First-principles data

| crystal | system | method | remark | d_min(Pt–Pt) [Å] | largest bond length d(Pt–Pt) [Å] | distance from surface Pt to the bonded Mo atom of the adsorbate [Å] |
|---|---|---|---|---|---|---|
| bare Pt(111) | surface Pt atom (bonded to 9 Pt, and to Mo of the adsorbate; level with the adsorbate-free surface's top heavy atom; one of 2 alike) beside the adsorbed product of the step MoO2Cl* → MoO2* + Cl* (earlier: MoO2Cl2 dissociates at its bond to Cl), coverage 0.94 per nm² | r²SCAN+rVV10 | the program warned about the relaxation's electronic state; the product may have lower forms | 2.71 | 2.85 | 3.18 |